First-principles data

Task: estimate the GW (G0W0 from r²SCAN) result for YB3O6 in Ibam.
Answer: theoretical electronic band gap 8.24 eV

Task: estimate the r2SCAN meta-GGA result for La4NiIr3 in Pmm2.
Answer: theoretical electronic band gap 0.00 eV